Tl5BiSe4 (C2/m) / r2SCAN with spin–orbit coupling / valence spin splitting 0.00 meV / valence spin splitting coefficient α 0.00 eV Å / conduction spin splitting 0.00 meV / conduction spin splitting coefficient α 0.00 eV Å
orthorhombic C₉H₂₀N₄ (Cmc2₁) / r2SCAN with spin–orbit coupling / valence spin splitting 0.00 meV / conduction spin splitting 0.00 meV
monoclinic C₁₀H₈CdN₆Se₂ (P2₁/c) / r2SCAN with spin–orbit coupling / valence spin splitting 0.00 meV / valence spin splitting coefficient α 0.00 eV Å / conduction spin splitting 0.00 meV / conduction spin splitting coefficient α 0.00 eV Å
tetragonal Rb₂GaF₅ (P4/mmm) / r2SCAN with spin–orbit coupling / valence spin splitting 0.00 meV / valence spin splitting coefficient α 0.00 eV Å / conduction spin splitting 0.00 meV / conduction spin splitting coefficient α 0.00 eV Å